Calculated properties

crystal; system; method; remark; dissociation energy (T = 0 K) [eV]
gas-phase dissociation W(CO)4(thf)⁺ → W(CO)3(thf)⁺ + CO; thf: tetrahydrofuran; ωB97M-V//ωB97X-D3(BJ); "not checked against measurements; far from the other functionals"; 1.57
gas-phase dissociation GaCp3⁻ → GaCp2 + Cp⁻; -; ωB97M-V//ωB97X-D3(BJ); not checked against measurements; 1.53
gas-phase dissociation PdCl2(tmeda)⁺ → PdCl(tmeda)⁺ + Cl; tmeda: tetramethylethylenediamine; ωB97M-V//ωB97X-D3(BJ); not checked against measurements; 1.56
the gas-phase dissociation NbF4(OtBu)⁺ (in loosely held pieces) → NbF4⁺ + OtBu; -; ωB97M-V//ωB97X-D3(BJ); not checked against measurements; 2.72